We ran r2SCAN on the (121) surface of La2Ru2Ge [Immm, no. 71] (remark: perhaps lowered by a distortion) and found that its specific surface energy is 0.87 J m⁻².
We ran PBE on the (221) surface of La3Y [Pm-3m, no. 221] and found that its specific surface energy is 0.85 J m⁻².
We ran r2SCAN on the (10-11) surface of Chevrel-phase LuMo6Se8 and found that its specific surface energy is 0.43 J m⁻².
We ran r2SCAN+rVV10 on the (100) surface of Sc3SnB [Pm-3m] and found that its specific surface energy is 1.58 J m⁻².
When the (01-15) surface of AgTaO3 [R-3c] is calculated with r2SCAN+rVV10, the specific surface energy is 1.33 J m⁻².
We ran r2SCAN on the (100) surface of RbNaPd4P4 [Amm2, no. 38] and found that its specific surface energy is 0.34 J m⁻².
When the (0001) surface of BaAuGe [P63/mmc] is calculated with PBE, the specific surface energy is 0.69 J m⁻².
When the (001) surface of PaAsSe [P4/nmm, no. 129] is calculated with r2SCAN+rVV10, the specific surface energy is 0.58 J m⁻².
We ran r2SCAN on the (10-11) surface of δ-MoN [P63mc] and found that its specific surface energy is 2.33 J m⁻².
We ran r2SCAN on the (001) surface of KHf4Os3Au2 [P4/mmm, no. 123] and found that its specific surface energy is 0.32 J m⁻².
When the (001) surface of LiBaIr [P4/nmm] is calculated with r2SCAN+rVV10, the specific surface energy is 0.50 J m⁻².
We ran r2SCAN on the (111) surface of Ir2Si [Fm-3m, no. 225] and found that its specific surface energy is 2.29 J m⁻².